First-principles data

| formula | case | functional | remark | Al 2p3/2 core-level binding energy (CLBE, from the surface's pre-adsorption vacuum level, aligned to one measured peak) [eV] |
|---|---|---|---|---|
| pristine surface of amorphous Al2O3 | surface Al atom (bonded to 4 O, and to N of the adsorbate; 1.2 Å below the adsorbate-free surface's top heavy atom) beside intact adsorbed pyridine, 0.90 nm⁻² coverage | HSE06 ΔSCF on r2SCAN+rVV10 geometries | one small patch, and a learned potential made the glass; its calibration, in a metal, may not carry over; a bond of the surface opens | 80.34 |